Formula, Symmetry, Case, Theory, Calculated bandgap [eV]
BaSnF₄, No. 4, lattice parameters set to PbSnF₄ values, HSEsol, 4.79